First-principles data

Calculations on the (100) surface of YTi2Al4 in I4/mmm (10.3 Å film) with r2SCAN+SOC yield a density of states within about 0.2 eV of the Fermi level of 0.989 states/eV per atom.